Within binary-encounter-Bethe (BEB) theory on G0W0 levels//ωB97X-D3(BJ), gaseous Ru(O2CH)2 (name: bis(formato)ruthenium) (remark: not checked against measurements) is found to have an electron-impact ionisation rate coefficient for Maxwellian electrons at kT = 2 eV of 3.9e-16 m³/s, an electron-impact ionisation rate coefficient for Maxwellian electrons at kT = 3 eV of 3e-15 m³/s, an electron-impact ionisation rate coefficient for Maxwellian electrons at kT = 5 eV of 2e-14 m³/s and an electron-impact ionisation rate coefficient for Maxwellian electrons at kT = 10 eV of 1e-13 m³/s.
gaseous SiFCl2Br (name: bromodichlorofluorosilane) was studied in binary-encounter-Bethe (BEB) theory on G0W0 levels//ωB97X-D3(BJ) (remark: not checked against measurements), where its electron-impact ionisation rate coefficient for Maxwellian electrons at kT = 2 eV equals 1.9e-16 m³/s, its electron-impact ionisation rate coefficient for Maxwellian electrons at kT = 3 eV equals 2e-15 m³/s, its electron-impact ionisation rate coefficient for Maxwellian electrons at kT = 5 eV equals 1.6e-14 m³/s and its electron-impact ionisation rate coefficient for Maxwellian electrons at kT = 10 eV equals 8.9e-14 m³/s.
Within binary-encounter-Bethe (BEB) theory on G0W0 levels//ωB97X-D3(BJ), gaseous TiCpF3 (name: (cyclopentadienyl)trifluorotitanium) (remark: not checked against measurements) is found to have an electron-impact ionisation rate coefficient for Maxwellian electrons at kT = 2 eV of 2.5e-16 m³/s, an electron-impact ionisation rate coefficient for Maxwellian electrons at kT = 3 eV of 2.3e-15 m³/s, an electron-impact ionisation rate coefficient for Maxwellian electrons at kT = 5 eV of 1.7e-14 m³/s and an electron-impact ionisation rate coefficient for Maxwellian electrons at kT = 10 eV of 1e-13 m³/s.
Within binary-encounter-Bethe (BEB) theory on G0W0 levels//ωB97X-D3(BJ), gaseous GaF3 (name: gallium trifluoride) (remark: not checked against measurements) is found to have an electron-impact ionisation rate coefficient for Maxwellian electrons at kT = 2 eV of 1.4e-17 m³/s, an electron-impact ionisation rate coefficient for Maxwellian electrons at kT = 3 eV of 2.6e-16 m³/s, an electron-impact ionisation rate coefficient for Maxwellian electrons at kT = 5 eV of 3.1e-15 m³/s and an electron-impact ionisation rate coefficient for Maxwellian electrons at kT = 10 eV of 2.5e-14 m³/s.
gaseous ClF5 (name: chlorine pentafluoride) was studied in binary-encounter-Bethe (BEB) theory on G0W0 levels//ωB97X-D3(BJ) (remark: not checked against measurements), where its electron-impact ionisation rate coefficient for Maxwellian electrons at kT = 2 eV equals 1.9e-17 m³/s, its electron-impact ionisation rate coefficient for Maxwellian electrons at kT = 3 eV equals 3.4e-16 m³/s, its electron-impact ionisation rate coefficient for Maxwellian electrons at kT = 5 eV equals 4.1e-15 m³/s and its electron-impact ionisation rate coefficient for Maxwellian electrons at kT = 10 eV equals 3.4e-14 m³/s.
gaseous InMe(OtBu) (name: (tert-butoxo)(methyl)indium) was studied in binary-encounter-Bethe (BEB) theory on G0W0 levels//ωB97X-D3(BJ) (remark: not checked against measurements), where its electron-impact ionisation rate coefficient for Maxwellian electrons at kT = 2 eV equals 7.7e-16 m³/s, its electron-impact ionisation rate coefficient for Maxwellian electrons at kT = 3 eV equals 5.2e-15 m³/s, its electron-impact ionisation rate coefficient for Maxwellian electrons at kT = 5 eV equals 3.1e-14 m³/s and its electron-impact ionisation rate coefficient for Maxwellian electrons at kT = 10 eV equals 1.5e-13 m³/s.
Within binary-encounter-Bethe (BEB) theory on G0W0 levels//ωB97X-D3(BJ), gaseous FeS (name: iron monosulfide) (remark: not checked against measurements) is found to have an electron-impact ionisation rate coefficient for Maxwellian electrons at kT = 2 eV of 8.1e-16 m³/s, an electron-impact ionisation rate coefficient for Maxwellian electrons at kT = 3 eV of 4.6e-15 m³/s, an electron-impact ionisation rate coefficient for Maxwellian electrons at kT = 5 eV of 2.2e-14 m³/s and an electron-impact ionisation rate coefficient for Maxwellian electrons at kT = 10 eV of 8.4e-14 m³/s.
gaseous ZrHCl2 (name: dichlorohydridozirconium) was studied in binary-encounter-Bethe (BEB) theory on G0W0 levels//ωB97X-D3(BJ) (remark: not checked against measurements), where its electron-impact ionisation rate coefficient for Maxwellian electrons at kT = 2 eV equals 4.4e-16 m³/s, its electron-impact ionisation rate coefficient for Maxwellian electrons at kT = 3 eV equals 3.3e-15 m³/s, its electron-impact ionisation rate coefficient for Maxwellian electrons at kT = 5 eV equals 2e-14 m³/s and its electron-impact ionisation rate coefficient for Maxwellian electrons at kT = 10 eV equals 9.5e-14 m³/s.